a-Sb42Te30Se18P10 by r2SCAN with HSE06's shift (remark: a learned potential made the glass; this method failed a lab check: Tauc gap, between like materials) -> calculated Tauc gap 0.614 eV
a-Al2O3-Bi2O3-GeO2-TeO2 (20.4 mol% Al2O3, 14.5 mol% GeO2 and 11.2 mol% Bi2O3, balance TeO2) by r2SCAN with HSE06's shift (remark: a learned potential made the glass) -> calculated Tauc gap 4.031 eV, refractive index at 633 nm 1.979
a-Te63Si32Se5 by r2SCAN with HSE06's shift (remark: a learned potential made the glass; this method failed a lab check: Tauc gap, between like materials) -> calculated Tauc gap 1.108 eV
a-Sb55Te35Se10 by r2SCAN with HSE06's shift (remark: a learned potential made the glass; this method failed a lab check: Tauc gap, between like materials) -> calculated Tauc gap 0.542 eV
amorphous Zr78Si22 oxide by r2SCAN with HSE06's shift (remark: a learned potential made the glass) -> calculated Tauc gap 5.300 eV, refractive index at 633 nm 2.054
amorphous Si77Zr14B9 oxide by r2SCAN with HSE06's shift (remark: a learned potential made the glass) -> calculated Tauc gap 6.216 eV, refractive index at 633 nm 1.545
a-Te50S27Ge14P9 by r2SCAN with HSE06's shift (remark: a learned potential made the glass; this method failed a lab check: Tauc gap, between like materials) -> calculated Tauc gap 0.880 eV
a-Sb52Se21Te14S13 by r2SCAN with HSE06's shift (remark: a learned potential made the glass; this method failed a lab check: Tauc gap, between like materials) -> calculated Tauc gap 0.716 eV
amorphous Si95Al5 oxide by r2SCAN with HSE06's shift (remark: a learned potential made the glass) -> calculated Tauc gap 7.573 eV, refractive index at 633 nm 1.469
a-TiO2-HfO2-Al2O3 (33.2 mol% HfO2 and 3.6 mol% Al2O3, balance TiO2) by r2SCAN with HSE06's shift (remark: a learned potential made the glass) -> calculated Tauc gap 4.135 eV, refractive index at 633 nm 2.270
a-Hf0.63Si0.31Sr0.06OxNy (N/(N+O) = 0.33) by r2SCAN with HSE06's shift (remark: a learned potential made the glass) -> calculated Tauc gap 4.134 eV, refractive index at 633 nm 2.106
amorphous Si64Al25B6P5 oxide by r2SCAN with HSE06's shift (remark: a learned potential made the glass) -> calculated Tauc gap 6.870 eV, refractive index at 633 nm 1.497
amorphous Si65Ca24Al11 oxynitride with 37% N by r2SCAN with HSE06's shift (remark: a learned potential made the glass) -> calculated Tauc gap 5.325 eV, refractive index at 633 nm 1.766
amorphous Al53Y47 oxide by r2SCAN with HSE06's shift (remark: a learned potential made the glass) -> calculated Tauc gap 5.664 eV, refractive index at 633 nm 1.834
a-Ta2O5-Lu2O3-Al2O3 (35 mol% Lu2O3 and 11 mol% Al2O3, balance Ta2O5) by r2SCAN with HSE06's shift (remark: a learned potential made the glass) -> calculated Tauc gap 4.889 eV, refractive index at 633 nm 2.034
a-Te50Ge34S16 by r2SCAN with HSE06's shift (remark: a learned potential made the glass; this method failed a lab check: Tauc gap, between like materials) -> calculated Tauc gap 0.576 eV
a-SiO2-Al2O3-TiO2 (18.3 mol% TiO2 and 14.3 mol% Al2O3, balance SiO2) by r2SCAN with HSE06's shift (remark: a learned potential made the glass) -> calculated Tauc gap 4.760 eV, refractive index at 633 nm 1.651
amorphous As25Se70S5 by r2SCAN with HSE06's shift (remark: a learned potential made the glass; this method failed a lab check: Tauc gap, between like materials) -> calculated Tauc gap 1.486 eV
a-TiO2-Nb2O5-GeO2-La2O3 (22.9 mol% GeO2, 15.9 mol% Nb2O5 and 11.5 mol% La2O3, balance TiO2) by r2SCAN with HSE06's shift (remark: a learned potential made the glass) -> calculated Tauc gap 4.356 eV, refractive index at 633 nm 2.145
a-Hf0.59Zr0.34Si0.07O2 by r2SCAN with HSE06's shift (remark: a learned potential made the glass) -> calculated Tauc gap 5.249 eV, refractive index at 633 nm 2.103
a-Si0.72Al0.19B0.09OxNy (N/(N+O) = 0.65) by r2SCAN with HSE06's shift (remark: a learned potential made the glass) -> calculated Tauc gap 4.904 eV, refractive index at 633 nm 1.862
a-Al2O3-HfO2 (37.4 mol% HfO2, balance Al2O3) by r2SCAN with HSE06's shift (remark: a learned potential made the glass) -> calculated Tauc gap 5.951 eV, refractive index at 633 nm 1.802
a-SiO2-GeO2-B2O3 (25.8 mol% GeO2 and 7.5 mol% B2O3, balance SiO2) by r2SCAN with HSE06's shift (remark: a learned potential made the glass) -> calculated Tauc gap 6.383 eV, refractive index at 633 nm 1.505
a-SiO2-B2O3-Al2O3 (24.3 mol% B2O3 and 14.6 mol% Al2O3, balance SiO2) by r2SCAN with HSE06's shift (remark: a learned potential made the glass) -> calculated Tauc gap 7.239 eV, refractive index at 633 nm 1.479